First-principles data

Task: estimate the PBE result for the H3CO–Si(O)–Si–OH surface dimer.
Answer: strain and crowding energy E_strain+crowding 0.86 eV per dimer

Q: What does PBE give for the H2N-Si(O)(O)-Si-H dimer structure (ε = −0.5%)?
A: The strain and crowding energy E_strain+crowding is 0.64 eV per dimer and the ionization potential (IP) is 3.92 eV.